Simulation summary

Formula & Symmetry & Case & Method & Result \\
\hline
vacancy-ordered double perovskite Cs2TeCl6 & Fm-3m & In substituting for Te, 1 in 4 & PET-OMat-S (machine-learned potential) & ΔE_sub -1.31 eV \\
Ba2SrSi6 & No. 2 & neutral strontium interstitial (Sr_i), supercell size: 36 atoms & r²SCAN & DOS near EF (about ±0.4 eV) 0.331 states/eV per atom \\
SnGe5 & No. 156 & indium at the tin position (InSn), 1 out of 4 & LAK & DOS near EF (about ±0.4 eV) 0.106 states/eV per atom \\
CdZnSSe & No. 160 & (11-20)-oriented surface, film thickness 8.1 Å & GGA-PBEsol & electron affinity χ 4.11 eV \\